At the r2SCAN meta-GGA level, orthorhombic CuBa2GeSi2 (111) (No. 69) shows a surface energy of 0.68 J/m².

At the r2SCAN+rVV10 level, 2H-molybdenum ditelluride (0001) (No. 194) shows a surface energy of 0.19 J/m².

According to r2SCAN meta-GGA, orthorhombic GaSc4Te (100) (No. 62) has a surface energy of 1.08 J/m².

According to r2SCAN meta-GGA, tetragonal ordered BeSn0.5Si0.5As2 (102) (No. 82) has a surface energy of 0.92 J/m².

At the DFT (PBEsol) level, trigonal ZrY2N3 (10-12) (No. 164) shows a surface energy of 1.28 J/m².

According to r2SCAN+rVV10, tetragonal In3Rh4Sc (116) (No. 139) has a surface energy of 1.85 J/m².

According to r2SCAN meta-GGA, ullmannite-type IrBiSe (210) has a surface energy of 0.97 J/m².

According to r2SCAN+rVV10, rhombohedral WTl6O12 (0001) (No. 148) has a surface energy of 0.73 J/m².

At the r2SCAN meta-GGA level, the (001) surface of Sr2La2Cr3SbO12 (C2/m) shows a surface energy of 1.27 J/m².

At the DFT (PBEsol) level, the (20-21) surface of TiVGaN (P63mc) shows a surface energy of 1.96 J/m².

At the r2SCAN meta-GGA level, monoclinic Ga3Fe6Mn (100) (No. 11) shows a surface energy of 1.82 J/m².

According to r2SCAN meta-GGA, orthorhombic Ni4Ca3Si4 (114) (No. 71) (spin-paired calculation) has a surface energy of 1.18 J/m².